Calculated properties

Crystal; Space group; System; observed; Method; Remark; E_surf [J/m2]
(111)-oriented stannite HgCu2GeTe4 surface; -; -; -; r²SCAN+rVV10; -; 0.51
SrYScTe4 (strontium yttrium scandium telluride); P2/m, #10; (011) surface; -; DFT-r2SCAN; -; 0.41
α-Si3N4; P31c; (21-30) surface; Si3N4 (phase not stated): mean surface energy = 1.8 J/m² (powder, clean, not oxidised); r²SCAN+rVV10; may be polar; 3.17
InAlSb2; P-4m2; (001) surface; -; r²SCAN+rVV10; -; 0.78
Sr2Pd4P3 (strontium palladium phosphide); I-4m2, #119; (116) surface; -; DFT-r2SCAN; -; 1.03
(011)-oriented intermetallic Na3HgBi surface; P2_1/m, #11; -; -; r²SCAN+rVV10; -; 0.41
Cs2RbTe3 (cesium rubidium telluride); C2/m, #12; (112) surface; -; DFT-r2SCAN; -; 0.10
(321)-oriented intermetallic Sc4OsPt3 surface; Im-3m, #229; -; -; DFT-r2SCAN; -; 1.72
(021)-oriented intermetallic Er2Ir3Sn5 surface; Cmc2_1, #36; -; -; DFT-r2SCAN; -; 1.14
(110)-oriented columbite Nb2MgO6 surface; -; -; -; DFT-r2SCAN; -; 1.12
Cr3N2 (chromium nitride); R-3c, #167; (10-14) surface; -; DFT-r2SCAN; -; 1.74
Bi3InTa4O16 (bismuth indium tantalum oxide); P1, #1; (010) surface; -; DFT-r2SCAN; -; 1.00
(111)-oriented intermetallic La2ZnBi4 surface; P-4m2, #115; -; -; DFT-r2SCAN; -; 0.57
(112)-oriented intermetallic Th2Hg3Sn3 surface; Pmmm, #47; -; -; DFT-r2SCAN; -; 0.75
(021)-oriented intermetallic ScAg3 surface; Pmmn, #59; -; -; DFT-r2SCAN; -; 1.12
(001)-oriented Rh4GeAs3 surface; Pm, #6; -; -; DFT-r2SCAN; -; 1.12